| formula | space group | method | calculated smallest direct gap [eV] |
|---|---|---|---|
| MgSnO2 | P4mm | PBE+D3(BJ) | 1.957 |